Calculated properties

Σ83 (735)[11-2] symmetric tilt grain boundary in CsCl-type RhAl / r2SCAN + Landauer transport (remark: this method missed its lab check on pure metals' clean boundaries; may not be converged) / specific resistance (resistance × area): 3.33 fΩ m² / mean reflection coefficient for electrons: 58.5 % / G/A (Landauer): 0.1755 ×10¹⁵ S/m²